Computed values

Formula & Space group & Case & Method & Result \\
\hline
orthorhombic Ga$_5$Al$_2$As$_7$ & Imm2, No. 44 & - & r2SCAN meta-GGA & unit cell dimension a 4.014 Å; cell length b 28.07 Å; unit cell dimension c 5.665 Å \\
Au & Im-3m & Ca substituting for Au, 1 in 32 & r2SCAN meta-GGA & unit cell dimension a 3.293 Å; ⟨d⟩ from the doped site to its 8 NNs 2.930 Å; change in average atomic volume 1.397 % \\
monoclinic Cd$_5$Se$_2$Te$_3$ & Cm, No. 8 & iodine at the selenium position (ISe), on 1 of 6 sublattice sites & r2SCAN meta-GGA & unit cell dimension a 7.907 Å; cell length b 22.87 Å; unit cell dimension c 4.579 Å; ⟨d⟩ from the doped site to its 4 NNs 3.094 Å; change in average atomic volume 3.506 % \\
rhombohedral Mg$_6$In$_8$Ga & R-3, No. 148 & - & r2SCAN meta-GGA & unit cell dimension a 8.313 Å; unit cell dimension c 18.04 Å; crystal density 5.231 g/cm³; avg. NN distance r$_{NN}$ 2.996 Å; shortest interatomic distance d$_{min}$ 2.977 Å \\
In7As2Sb5 & C2/m & Ge substituting for As, 1 in 6 & r2SCAN meta-GGA & unit cell dimension a 7.201 Å; cell length b 4.172 Å; unit cell dimension c 25.00 Å; ⟨d⟩ from the doped site to its 6 NNs 2.873 Å; change in average atomic volume 0.072 % \\
orthorhombic Ga$_4$N$_2$PAs & Pmm2, No. 25 & oxygen at the nitrogen position (ON), x_O = 12.5% & r2SCAN meta-GGA & unit cell dimension a 3.577 Å; cell length b 7.272 Å; unit cell dimension c 4.978 Å; ⟨d⟩ from the doped site to its 4 NNs 2.305 Å; change in average atomic volume 1.593 % \\
Zr2TiMo3N6 & P312 & - & r2SCAN meta-GGA & unit cell dimension a 5.081 Å; unit cell dimension c 5.723 Å \\
tetragonal Hf$_4$Ir$_3$Cu & I4/mmm, No. 139 & zirconium at the hafnium position (ZrHf), x_Zr = 5% & r2SCAN meta-GGA & unit cell dimension a 4.645 Å; unit cell dimension c 12.95 Å; ⟨d⟩ from the doped site to its 14 NNs 3.040 Å; change in average atomic volume 0.227 % \\
orthorhombic SbAsTe$_3$ & Pnma, No. 62 & iodine at the tellurium position (ITe) (next to 1 As and 2 Sb), on 1 of 24 sublattice sites & r2SCAN+D3(BJ) & unit cell dimension a 10.23 Å; cell length b 4.196 Å; unit cell dimension c 14.76 Å; ⟨d⟩ from the doped site to its 3 NNs 3.162 Å; change in average atomic volume 0.696 % \\
monoclinic Mg$_2$Cd$_3$Se$_5$ & Cm, No. 8 & arsenic at the selenium position (AsSe) (site 1 of 5), on 1 of 15 sublattice sites & r2SCAN meta-GGA & unit cell dimension a 14.29 Å; cell length b 4.228 Å; unit cell dimension c 10.56 Å; ⟨d⟩ from the doped site to its 4 NNs 2.628 Å; change in average atomic volume 0.098 % \\
monoclinic CdZn$_6$S$_7$ & C2, No. 5 & gallium at the zinc position (GaZn) (site 3 of 3), on 1 of 12 sublattice sites & r2SCAN meta-GGA & unit cell dimension a 12.22 Å; cell length b 5.489 Å; unit cell dimension c 8.709 Å; ⟨d⟩ from the doped site to its 4 NNs 2.443 Å; change in average atomic volume 1.710 % \\
trigonal SrCa$_2$O$_3$ & P-3m1, No. 164 & sulfur at the oxygen position (SO) (next to 3 Ca and 3 Sr), on 1 of 12 sublattice sites & r2SCAN meta-GGA & unit cell dimension a 3.542 Å; unit cell dimension c 8.702 Å; ⟨d⟩ from the doped site to its 6 NNs 2.670 Å; change in average atomic volume 5.173 % \\